Calculated properties

Lu3CaCO3 [Pm-3m]
functional: r2SCAN, for the best-conducting or the mean polarisation
energy of the first plasmon for the polarisation of highest conductivity or averaged over polarisations: 1.86 eV

V2TiO7 [P2_1/c], temperature: 300
functional: Boltzmann equation in r2SCAN+U
directionally averaged κ_L at 300 K (BTE, r2SCAN+U): 1.69 W/m-K
smallest principal value of the lattice thermal conductivity tensor at 300 K from the Boltzmann transport equation with r²SCAN+U: 1.31 W/m-K
ratio of maximum to minimum directional lattice thermal conductivity at 300 K from the Boltzmann transport equation with r2SCAN+U: 1.75
average frequency-normalised phonon broadening at 300 K at the r2SCAN+U level: 4.5 %
fraction of the lattice thermal conductivity from wave-like tunneling at 300 K in r2SCAN with a Hubbard U correction: 37 %

WAl2SiON4 [P6_3mc]
functional: r2SCAN+rVV10
theoretical density: 6.12 g/cm3
decomposition energy ΔE_d (compound minus competing phases): 60 meV/atom
cohesion energy: 6.34 eV per atom

BeZnS2 [I-42d]
functional: DD-r2SCANH with spin-orbit coupling
calculated band gap E_g: 4.67 eV

MgCu2O4 [I4_1/a]
functional: r2SCAN+U
modulus of rigidity (G): 71 GPa
tensile modulus: 183 GPa

NbSc4N5 [I4/m]
functional: r²SCAN
energy width ΔE of the transparent range above the lowest plasmon resonance: 0.00 eV
width of the energy window where the principal components of Re ε differ in sign: 0.00 eV
CIELAB chroma C*_ab: 17
color coordinate L*: 49
a* (CIE 1976 L*a*b*): 17
CIELAB b*: 3

Sr4GeSiB4O14 [P1]
functional: r²SCAN
magnetization M: 0.00 μB per atom

VO5S [C2]
functional: r2SCAN+U
bulk modulus B: 53 GPa